First-principles data

formula	space group	case	functional	remark	result
tetragonal Cs2F4I2Sn	I4/mmm	-	PBEsol	-	min. optical phonon freq. at Γ (imag. as negative) -69.77 cm⁻¹
triclinic ordered AgSn0.5Ge0.5SiP3	P1	P1 ordering, 57% unlike pairs	PET-MAD-S 1.6 (machine-learned potential)	-	configurational energy relative to the ordered P1 structure containing 71% unlike pairs -1.247 meV/atom
orthorhombic AgMgSe4Zn2	Fmm2	-	optPBE-vdW	-	density of states within about 0.4 eV of the Fermi energy 0.509 states/eV per atom
tetragonal Ba4O10Zr3	I4/mmm	-	r2SCANh	-	calculated band gap 4.54 eV
GaSeCl	Pmmn	-	r2SCAN	-	calculated minimum vertical band gap 1.121 eV
trigonal AgCl6CoCs2	P-3m1	-	PET-OMat-S (machine-learned potential)	-	min. optical phonon freq. at Γ (imag. as negative) 41.05 cm⁻¹
hexagonal Cr2Cu3Ge	P6_3/mmc	-	SevenNet-0 (machine-learned potential)	not the ground state	min. optical phonon freq. at Γ (imag. as negative) 58.05 cm⁻¹
monoclinic C5FeO5	C2/c	P = 1.5 GPa	LDA	-	calculated minimum vertical band gap 3.508 eV